Calculated properties

* Tl2(SeH)I (P21/m, monoclinic): r²SCAN+rVV10 electron density of states mass 0.52 m_e, effective density of conduction states at 300 K 9.4e+18 per cm³, distance to the next conduction band 0.31 eV, hole mass 0.54 m_e, hole density of states mass 1.4 m_e, effective density of valence states at 300 K 4e+19 per cm³
* KSmHP3O10 (P-1, triclinic): r2SCAN electron density of states mass 0.54 m_e, effective density of conduction states at 300 K 1e+19 per cm³, distance to the next conduction band 0.51 eV, hole mass 7.8 m_e, hole density of states mass 6.1 m_e, effective density of valence states at 300 K 3.8e+20 per cm³
* LiBi2PdO6 (R3, rhombohedral): r2SCAN electron density of states mass 12 m_e, effective density of conduction states at 300 K 9.9e+20 per cm³, distance to the next conduction band of its spin 1.03 eV, hole mass 9.2 m_e, hole density of states mass 10 m_e, effective density of valence states at 300 K 8.2e+20 per cm³
* C2H3O3PPb (R-3, rhombohedral): r²SCAN+rVV10 electron density of states mass 7.3 m_e, effective density of conduction states at 300 K 5e+20 per cm³, distance to the next conduction band 0.18 eV, hole mass 3.3 m_e, hole density of states mass 3.0 m_e, effective density of valence states at 300 K 1.3e+20 per cm³
* IrH2Br6 (C2/c, monoclinic): r²SCAN+rVV10 electron density of states mass 7.1 m_e, effective density of conduction states at 300 K 4.7e+20 per cm³, distance to the next conduction band of its spin 1.77 eV, hole mass 3.2 m_e, hole density of states mass 3.6 m_e, effective density of valence states at 300 K 1.7e+20 per cm³
* C3N3Cl3 (trichlorotriazine) (C2/c, monoclinic): r²SCAN+rVV10 electron density of states mass 5.0 m_e, effective density of conduction states at 300 K 2.8e+20 per cm³, distance to the next conduction band 0.04 eV, hole mass 2.3 m_e, hole density of states mass 4.5 m_e, effective density of valence states at 300 K 2.4e+20 per cm³
* MgMnB2O5 (P-1, triclinic): r²SCAN+U electron density of states mass 0.50 m_e, effective density of conduction states at 300 K 8.8e+18 per cm³, distance to the next conduction band of its spin 0.90 eV, hole mass 5.8 m_e, hole density of states mass 12 m_e, effective density of valence states at 300 K 9.8e+20 per cm³
* Tm2S3 (dithulium trisulfide) (R-3c, rhombohedral): r2SCAN electron density of states mass 4.2 m_e, effective density of conduction states at 300 K 2.2e+20 per cm³, distance to the next conduction band 0.00 eV, hole mass 1.2 m_e, hole density of states mass 1.3 m_e, effective density of valence states at 300 K 3.8e+19 per cm³
* Ce5C2Br9 (Pnma, orthorhombic): r²SCAN+U electron density of states mass 25 m_e, effective density of conduction states at 300 K 3.2e+21 per cm³, distance to the next conduction band of its spin 0.00 eV, distance to the conduction bottom of the other spin 0.00 eV, hole mass 5.3 m_e, hole density of states mass 4.3 m_e
* Ag2WTe4O12 (C2/c, monoclinic): r2SCAN electron density of states mass 8.1 m_e, effective density of conduction states at 300 K 5.8e+20 per cm³, distance to the next conduction band 0.00 eV, hole mass 12 m_e, hole density of states mass 12 m_e, effective density of valence states at 300 K 1e+21 per cm³
* NASICON-type BaTi4(PO4)6: r2SCAN electron density of states mass 18 m_e, effective density of conduction states at 300 K 1.9e+21 per cm³, distance to the next conduction band 0.00 eV, hole mass 16 m_e, hole density of states mass 20 m_e, effective density of valence states at 300 K 2.2e+21 per cm³
* C10H13NaO9 (P-1, triclinic): r²SCAN+rVV10 electron density of states mass 13 m_e, effective density of conduction states at 300 K 1.2e+21 per cm³, distance to the next conduction band 0.00 eV, hole mass 9.6 m_e, hole density of states mass 9.8 m_e, effective density of valence states at 300 K 7.8e+20 per cm³
* LaZr2F11 (Ibam, orthorhombic): r2SCAN electron density of states mass 5.9 m_e, effective density of conduction states at 300 K 3.6e+20 per cm³, distance to the next conduction band 0.05 eV, hole mass 9.7 m_e, hole density of states mass 9.6 m_e, effective density of valence states at 300 K 7.5e+20 per cm³
* weberite-type Ag2ZnAlF7: r2SCAN electron density of states mass 0.54 m_e, effective density of conduction states at 300 K 9.9e+18 per cm³, distance to the next conduction band 3.29 eV, hole mass 27 m_e, hole density of states mass 21 m_e, effective density of valence states at 300 K 2.4e+21 per cm³
* NiCr2O6 (P-1, triclinic): r²SCAN+U electron density of states mass 12 m_e, effective density of conduction states at 300 K 1.1e+21 per cm³, distance to the next conduction band of its spin 0.00 eV, hole mass 3.0 m_e, hole density of states mass 4.2 m_e, effective density of valence states at 300 K 2.2e+20 per cm³
* K2IrH2F8 (P21/c, monoclinic): r2SCAN electron density of states mass 21 m_e, effective density of conduction states at 300 K 2.3e+21 per cm³, distance to the next conduction band of its spin 0.00 eV, distance to the conduction bottom of the other spin 2.26 eV, hole mass 43 m_e, hole density of states mass 12 m_e